First-principles data

Calculations on free carriers (electrons) in Ag2CdSiTe4 [I-42m] with r²SCAN+SOC (remark: The undoped crystal's own electrons and holes change the coefficient by 10 μV/K or more up to 10¹⁸ per cm³ at 900 K, and the second set's often at heavier doping and lower temperature too. Those values hang on the gap, and on giving electrons and holes the same relaxation time. r2SCAN usually makes a gap too narrow. HSE06 gives these bands a gap of 0.90 eV) yield a maximum PF/τ at room temperature with a Seebeck coefficient of at least 100 μV/K in magnitude of 1.1 ×10¹⁰ W/(m K² s) and a maximum PF/τ at 600 K with a Seebeck coefficient of at least 100 μV/K in magnitude of 13 ×10¹⁰ W/(m K² s).